| formula | space group | system | theory | remark | electron affinity [eV] |
|---|---|---|---|---|---|
| (010) ordered Ga₀.₅Al₀.₅As₀.₅Sb₀.₅ surface | Pmm2 | slab thickness = 10.5 Å | r²SCAN | - | 4.2 |
| (112̄0) HgBeS₂ surface | R3m | slab thickness = 9.3 Å | HSE06 | - | 3.8 |
| (110) Cd₂OSe surface | I4̄2d | slab thickness = 7.9 Å | PBEsol | - | 4.8 |
| Sn₅CdO₆ | Pm | sheet, 2L | PBEsol+D3(BJ) | doubtful | 3.5 |
| (110) ordered HgS₀.₅Te₀.₅ surface | I4̄2d | slab thickness = 4.4 Å | mBEEF | - | 4.2 |
| CoTeBr | C2/m | sheet, 3L | r²SCAN | - | 4.4 |
| CuBaSF | - | (100) film, thickness t ≈ 8 Å | HSE06 | - | 1.4 |
| PdPt₃S₈ | R3̄m | sheet, 2L | HLE17 | - | 6.6 |
| Hg₄TeSO₈ | P2 | sheet, 2L | LDA | doubtful | 6.5 |
| (010) GaAgTe₂ surface | P2₁/c | slab thickness = 4.1 Å | HSE06 | - | 3.3 |
| (110) Bi₂MnMgS₄Br₂ surface | C2/m | slab thickness = 11.1 Å | PBEsol | not the ground state | 4.3 |
| (112̄0) ordered Sn₀.₈Ge₀.₂Te surface | R3̄m | slab thickness = 6.6 Å | HSE06 | doubtful: the cells may differ in a second way, such as a distortion that only some of them made, so their differences needn't come from the stated change | 4.3 |
| (112̄0) LaSF surface | P6̄m2 | slab thickness = 12.3 Å | HSE12s | - | 3.0 |
| (101̄1) Sr₂CN₂F₂ surface | P3̄m1 | slab thickness = 9.6 Å | HSE06 | - | 0.9 |
| MgS₂C₂O₆F₆ | R3̄ | sheet, 2L | HSE06+D3 | - | 0.6 |
| (001) scheelite-type VScO₄ surface | I4₁/a | slab thickness = 7.9 Å | HSE06 | - | 4.9 |
| (100) Cd₃BeS₄ surface | I4̄2m | slab thickness = 11.2 Å | PBEsol | - | 5.3 |
| (100) PbO₂ surface | C2/m | slab thickness = 7.8 Å | optB86b-vdW | - | 7.2 |
| (100) Be₂RaP₂ surface | I4/mmm | slab thickness = 7.5 Å | r²SCAN+D3(BJ)-ATM | - | 3.6 |
| In2Al3P2As3 | C2 | (100) surface, 9.1 Å film | HSE06 | - | 3.3 |
| GaNiO₃ | - | (001) film, approximately 9 Å in thickness, {0001}-oriented with respect to the parent hexagonal axes | PBEsol | - | 5.1 |
| (001) SnMgSi₂O₆ surface | C2/c | slab thickness = 10.3 Å | LDA | - | 3.1 |
| (100) MnNaRb₂F₆ surface | I4/mmm | slab thickness = 5.9 Å | PBEsol | - | 3.5 |
| (100) CdFrP surface | P4/nmm | slab thickness = 11.2 Å | HSEsol+SOC | - | 2.6 |